Computed values

yttrium oxyorthogermanate (C2/c, No. 15) by DFT (r2SCAN) → electronic permittivity 3.46, lowest optical vibration at Γ 62 cm⁻¹, highest vibration at Γ, with the longitudinal shift 860 cm⁻¹, mean frequency of the polar vibrations 196 cm⁻¹
intermetallic CaMgHg2 (Fm-3m, No. 225) by DFT (r2SCAN) → width of the hyperbolic range of photon energy 0.00 eV, chroma C* 11, lightness L* 93, redness a* -2, yellowness b* 10, least plasma energy over polarisations 7.18 eV
potassium metaborate (R-3c, No. 167) by DFT (r2SCAN) → highest vibration at Γ, without the longitudinal shift 1548 cm⁻¹, scattering efficiency of the strongest Raman line between 120 and 400 cm⁻¹ 4.3 10⁻⁹ per cm and steradian, scattering efficiency of all the Raman lines between 120 and 400 cm⁻¹, longitudinal ones aside 12.7 10⁻⁹ per cm and steradian, share of the strongest Raman line between 120 and 400 cm⁻¹ in the spectrum's area 6 %
sodium lithium niobium selenide NaLi2NbSe4 (C2, No. 5) by DD-r²SCANH with spin-orbit coupling → excess of the least direct gap over the band gap by DD-r2SCANH 0.07 eV
chromium sulfide chloride (I4_1md, No. 109), element: Cr by PBEsol+U+V (U and V by linear response) → largest moment of an atom by PBEsol+U+V 3.06 μB
barium lead fluoride BaPbF4 (P4/mmm, No. 123) by hybrid DFT (HSE06) → calculated band gap 5.31 eV
Mg6SbPN2 (Imm2, No. 44) by DFT (r2SCAN) → energy of formation -0.80 eV per atom
ytterbium actinium sulfide YbAc2S4 (I-42d, No. 122) by DFT (r2SCAN) → density 7.13 g/cm³, energy above competing phases 43 meV/atom, cohesive energy 5.46 eV/atom
scandium iridium hydride ScIrH3 (Cmcm, No. 63) by DFT (r2SCAN) → volume 8.8 Å³ per atom
K2Na(BF4)F2 (I-42m, No. 121) by DFT (r2SCAN) → volume 15.0 Å³ per atom
intermetallic RhAuZn2 (P4/mmm, No. 123) by DFT-PBEsol → resistivity at 300 K 8.8 μΩ cm
HP-bismuth oxide by DFT (r2SCAN) → electronic permittivity 6.69